Formula & Space group & System & Theory & Volume [Å³ per atom] \\
\hline
monoclinic YWN$_{3}$ & Pm & (001) biaxial strain, ε = +1.2% & PET-OMat-S (machine-learned potential) & 15.8 \\